First-principles data

1. bismuth indium sulfide BiIn3S4 (Cc): r²SCAN and r²SCAN+rVV10 (remark: signs depend on the cell's orientation) electro-optical coefficient r33 -5.93 pm/V, electro-optical coefficient r11 -4.64 pm/V, electro-optical coefficient r21 4.61 pm/V, electro-optical coefficient r13 -4.42 pm/V, electro-optical coefficient r62 4.28 pm/V, electro-optical coefficient r23 -4.25 pm/V
2. magnesium zinc selenide MgZnSe2 (P3m1): r²SCAN and r²SCAN+rVV10 (remark: signs depend on the cell's orientation) electro-optical coefficient r22 1.51 pm/V, electro-optical coefficient r33 0.75 pm/V, electro-optical coefficient r13 -0.67 pm/V, electro-optical coefficient r51 -0.49 pm/V
3. Hg2SnSiP4 (I-4): r²SCAN (remark: signs depend on the cell's orientation) electro-optical coefficient r63 -5.43 pm/V, electro-optical coefficient r41 -4.91 pm/V, electro-optical coefficient r51 0.96 pm/V, electro-optical coefficient r13 0.68 pm/V
4. Ba4BiPO (I4mm): r²SCAN and r²SCAN+rVV10 (remark: signs depend on the cell's orientation) electro-optical coefficient r33 -5.10 pm/V, electro-optical coefficient r51 4.61 pm/V, electro-optical coefficient r13 3.61 pm/V